Computed values

formula  symmetry  system  method  remark  result
zinc-blende GaP  F-43m  Tc on Ga's site, net spin 1 μB at charge +1 and 0 μB at charge 0  DD-r2SCAN  such values missed their lab check  photon energy of vertical emission on electron capture at charge +1, if radiative 1.96 eV; E_opt (vertical), electron photoionization to the conduction band from charge 0 2.15 eV; vertical photoluminescence energy for hole capture at charge 0 0.21 eV; vertical photoionization energy for hole emission from charge state +1 0.39 eV
IGZO (InGaZnO4)  No. 10  Zn–Zn defect pair (Zn_Ga–Zn_Ga), Ga and Zn ordered in rows, charge +1, spin 3/2, about Cs symmetry, nucleus: Zn with 4 O at 1.95 to 2.00 Å, part of the defect, 2.52 Å from the atom with the most spin  PBEsol on HSE06 geometries  a mean over unlike nuclei or directions  ⁶⁷Zn quadrupolar coupling constant C_Q 6.31 MHz; Voronoi atomic spin population ρ 0.031 electrons
the reaction SiClF3* → SiClF2* + F* on Ni/Si-terminated NiSi(111)  -  -  r2SCAN+rVV10//rev-vdW-DF2  the same calculation in rev-vdW-DF2 missed its lab check; the saddle is mainly another motion than the bond's breaking  reaction barrier measured from the adsorbed reactant 0.77 eV; transition-state energy relative to the gas-phase reactant 0.44 eV
reaction POI2(g) + e⁻ → POI⁺(g) + I(g) + 2e⁻  -  -  CCSD(T)//ωB97X-D3(BJ)  not checked against measurements  thermochemical threshold at 0 K 10.13 eV
CF3 adsorbed on bare CoSi2(111), ending in a Si-Co-Si trilayer  -  coverage 0.91 per nm², reacted: split into CF2 (on Co and Si) and F (on Si), 1 C-F bond opened  r2SCAN+rVV10  not checked against measurements; other products may be lower  reactive adsorption energy from the gas (negative if exothermic) -3.33 eV
Al2Ca3Ge2  No. 71  structure optimized with r2SCAN, axes chosen so that c > b > a  PBEsol + Boltzmann transport with a constant mean free path  the same calculation in r2SCAN missed its lab check; a component's sign depends on the scattering that is assumed; so anisotropic that a polycrystal's value can lie far from the mean  low-field Hall coefficient R_0 for H ∥ a at T = 295 K 2.19 ×10⁻¹⁰ m³/C; ordinary low-field Hall coefficient R_H for B ∥ b at 295 K (negative for electrons) 0.128 ×10⁻¹⁰ m³/C; normal Hall coefficient at 295 K in a weak magnetic field parallel to c (negative for n-type conduction) 4.41 ×10⁻¹⁰ m³/C; direction-averaged ordinary low-field Hall coefficient R_H at 295 K (negative for electrons) 2.24 ×10⁻¹⁰ m³/C
an adlayer of atomic O on N/Ti-terminated TiN(100)  -  1.07 nm² cell  r2SCAN+rVV10//rev-vdW-DF2  not checked against measurements; the surface itself rearranges; may be far too high, as forms that rebuild the surface were set aside  adsorbate formation energy averaged over the layer, 11.2 nm⁻², with the chemical potential set by O2(g) -2.11 eV
gas-phase reaction SbH2(NEtMe) → SbH + HNEtMe  -  -  transition-state theory on CCSD(T)//PBE0-D3(BJ)  not checked against measurements; the products need a change of spin  decadic logarithm of k∞ in s⁻¹ at a temperature of 200 °C -4.7; decadic logarithm of k∞ in s⁻¹ at a temperature of 300 °C -1.5; decadic logarithm of k∞ in s⁻¹ at a temperature of 400 °C 0.7